## regular Si-Si bond near the Si4O5N2/Si(001) interface with an F atom added, in the amorphous Si4O5N2, 0.1 Å away from interface 2
r2SCAN results
remark: one site in one model; a lower state of another sort isn't counted; the defect moves or rebonds away from this site; includes a wider rearrangement of the stack; its depth differs with its charge; not checked against measurements
F binding energy referenced to an interstitial site 5.3 Å inside the Si (Fermi energy at the CBM of Si, positive if favorable): 1.46 eV